ordered Sr0.8Ca0.2S(100) surface (I4/mmm), slab thickness = 4.2 Å
functional: DFT (PBEsol)
E_surf: 0.75 J m-2

Ba1 O8 Ta5 (P4/m), neutral Ta vacancy (V(Ta)) (4-fold site), 28-atom supercell
functional: hybrid DFT (HSE06)
density of electronic states g(E) within roughly 0.4 eV on either side of the Fermi level: 0.164 states/eV per atom

As1 Sc5 Se4 (Immm), neutral Se antisite on the Sc site (Se(Sc)) (site 2 of 3), 30-atom supercell
functional: r²SCAN+D3(BJ)-ATM+SOC
density of electronic states g(E) within roughly 0.4 eV on either side of the Fermi level: 0.407 states/eV per atom

B2 Ba2 Mg1 S6(100) surface (C2/m), slab thickness = 9.9 Å
functional: MGGAC
calculated min. direct gap: 2.626 eV

Ga1 Pt4 Sc5 (P4/mmm), Hg substitutional on Ga (Hg(Ga)), on 1 of 4 sublattice sites
functional: N12
remark: doubtful: it includes the strain energy of another functional's geometry
energy of substitution: 0.75 eV

H4 I8 La3 Sc1 (Imm2)
functional: HSE06+D3
volumetric mass density: 5.313 g/cm³
nearest-neighbor distance averaged over all atoms: 2.721 Å
length of lattice vector a: 4.115 Å
b lattice parameter: 31.62 Å
c-axis lattice parameter: 7.115 Å
average distance between La and its 3 nearest neighbours: 2.413 Å

AuAl8 (I4/mmm), (110) surface, 12.0 Å film
functional: LDA (VWN)
remark: doubtful: it includes the strain energy of another functional's geometry
E_surf: 1.12 J m-2

HfRh4Ga3 (P4/mmm), neutral Rh-on-Ga antisite (site 1 of 3), 32-atom cell
functional: HSEsol
density of electronic states g(E) within roughly 0.4 eV on either side of the Fermi level: 0.293 states/eV per atom

I2 Rb1 (I4/mmm)
functional: hybrid DFT (HSE06)
calculated energy band gap: 2.70 eV

Rh3 Sn1 Sr2 (R-3m)
functional: rev-vdW-DF2
density of electronic states g(E) within roughly 0.4 eV on either side of the Fermi level: 0.736 states/eV per atom

Ca6 Ga1 Zn1(100) surface (I4/mmm), slab thickness = 5.2 Å
functional: MACE-MPA-0 (machine-learned potential)
E_surf: 0.48 J m-2

Li6 S2 Se1 (I4/mmm)
functional: DFT (PBEsol)
E_f: -1.31 eV per atom

Ag2CdSnTe3Se (Cm)
functional: hybrid DFT (HSE06)
volumetric mass density: 5.799 g/cm³
nearest-neighbor distance averaged over all atoms: 2.689 Å
length of lattice vector a: 8.918 Å
b lattice parameter: 9.036 Å
c-axis lattice parameter: 7.811 Å
lattice angle β of the conventional cell: 124.2 °

Pd2AuSnSb (P3m1), neutral Au-on-Sb antisite, 30-atom cell, from the pure elements
functional: PET-OMAD-S (machine-learned potential)
formation enthalpy: 0.70 eV

magnesium tin nitride(110) surface (I-42d), slab thickness = 3.4 Å
functional: MACE-MPA-0+D3(BJ) (machine-learned potential)
E_surf: 1.76 J m-2

Ba1 Ni1 Si1 (P4/nmm)
functional: r²SCAN-L
density of electronic states g(E) within roughly 0.2 eV on either side of the Fermi level: 0.674 states/eV per atom

Bi4 Pd1 Rh1(101) surface (P4/mmm), slab thickness = 11.6 Å
functional: HSE12s
calculated energy band gap: 0.00 eV

Co2 Ge1 La5 (Fmmm), neutral Ge vacancy (V(Ge)), vs. pure elements, 32 atoms/cell
functional: MACE-MPA-0 (machine-learned potential)
formation enthalpy: 2.37 eV

gamma-molybdenum monocarbide (P-6m2), Ni substitutional on Mo (Ni(Mo)), on 1 of 18 sublattice sites
functional: MACE-MPA-0 (machine-learned potential)
energy of substitution: 2.29 eV

Al1 Ti2 (P6_3/mmc), neutral Ti vacancy (V(Ti)) (14-fold site), 36-atom supercell
functional: DFT (PBEsol)
density of electronic states g(E) within roughly 0.4 eV on either side of the Fermi level: 1.052 states/eV per atom

As1 Cd1 Sb1 Si1 (I2_12_12_1)
functional: hybrid DFT (HSE06)
average distance between Sb and its 4 nearest neighbours: 2.670 Å

Ca4 F5 H3 (Pm)
functional: SevenNet-l3i5+D3(BJ) (machine-learned potential)
v_t (polycrystal): 2.994 km/s
Debye temperature Θ_D from the average sound velocity: 437.5 K

C54 RuAl2, Pb substitutional on Al (Pb(Al)), on 1 of 32 sublattice sites
functional: DFT (r2SCAN)
energy of substitution: 3.57 eV

Cl1 Cs3 F2(10-10) surface (P-3m1), slab thickness = 11.4 Å
functional: PBEsol+D3(BJ)
valence band maximum below the vacuum level: 4.96 eV